Compound, Symmetry, Case, Functional, Result
211 MAX phase AlTi₂C, -, "oxygen incorporated on the carbon sublattice, substituted fraction x = 1/8", GGA-PBEsol, N(E) within ~0.4 eV of EF 0.407 states/eV per atom
Hf2TlC, P63/mmc, "(10-10) surface, 5.7 Å film", HSE, N(E) within ~0.2 eV of EF 0.541 states/eV per atom
orthorhombic CuLa₂O₄, -, "hafnium incorporated on the copper sublattice, substituted fraction x = 1/4", vdW-DF2, N(E) within ~0.4 eV of EF 0.108 states/eV per atom
Al₂InTi₃, P4/mmm, -, r²SCAN, N(E) within ~0.4 eV of EF 0.767 states/eV per atom
Cu₄PtRh, P4/mmm, -, PET-OMat-S (machine-learned potential), modulus of rigidity (Hill average) 53.96 GPa; aggregate Young's modulus Y (VRH) 146.5 GPa; elastic constant C11 246.2 GPa; elastic constant C12 126.0 GPa; elastic constant C13 159.8 GPa; elastic constant C33 176.8 GPa
(0 0 1)-oriented InCaSrN surface, Cmcm, 9.9 Å thin film, r²SCAN, calculated band gap 0.00 eV
(1 0 0)-oriented BeGeN₂ surface, Pna2₁, 12.9 Å thin film, HSE, ionization energy 6.19 eV
La₈Sb₅Te, I4̄, "molybdenum incorporated on the antimony sublattice (site 2 of 2), substituted fraction x = 1/10", r2SCAN+SOC, N(E) within ~0.4 eV of EF 0.827 states/eV per atom